DFT results

At the PET-MAD-S 1.6 (machine-learned potential) level, SrAl2HfO6 (space group Imm2) (at 3 GPa) shows an atomic volume of 10.1 Å³/atom.